orthorhombic Ag₄Mg₄Ba₃ (Immm, #71) by DFT-r2SCAN -> computed electronic band gap 0.0 eV
monoclinic SnZnO₂ (C2/m, #12) by DFT-r2SCAN -> computed electronic band gap 1.9 eV
triclinic RuHf₁₆Zn₁₅O₄₈ (P1, #1) by DFT-r2SCAN -> total magnetic moment per atom 0.0 Bohr magnetons per atom
(102) tetragonal InAg₂BSe₄ surface (I4̄, #82) by DFT-r2SCAN -> surface energy γ 0.3 J/m²
Ca2Pd3Cu (R-3m) by DFT-r2SCAN -> shear elastic modulus 39 GPa, E-modulus 104 GPa
Co2Si (Pnma) by DFT-r2SCAN -> Wulff shape elongation 1.039, ECS flatness 1.01, relative area of the most exposed facet family in the Wulff construction 26 %, average surface energy γ_avg of the Wulff particle 2.20 J/m², formation energy E_f of 5 nm NPs -0.135 eV/atom, sphericity of the Wulff shape 0.95
(113) orthorhombic Ti₂ZrS surface (Cmcm, #63) by DFT-r2SCAN -> E_vac − EF 3.4 eV
orthorhombic Ga₄Ni₄Y₃ (Immm, #71) by DFT-r2SCAN -> density ρ 6.73 g/cm³, energy relative to competing phases 44 meV atom⁻¹, cohesive energy 4.45 eV/atom, electronic density of states at the Fermi level N(EF) 0.60 per eV per atom
orthorhombic SrZrO₃ (strontium zirconium trioxide) (Cmcm, #63) by DFT-HSE06 -> computed electronic band gap 5.1 eV
tetragonal In₂Se₂S (I4₁md, #109), point defect Niᵢ by r2SCAN+rVV10 -> binding energy of a single interstitial Ni atom -0.94 eV, lattice volume expansion due to a single nickel interstitial -11.5 Å³, change in the cell's net magnetic moment due to a single nickel interstitial 0.00 Bohr magnetons
orthorhombic Sn₅Ag₆Dy₃ (Immm, #71) by r2SCAN+rVV10 -> formation enthalpy -0.4 eV/atom
AgIn3P2Te2 (P-4m2) by DFT-HSE06 -> computed electronic band gap 0.7 eV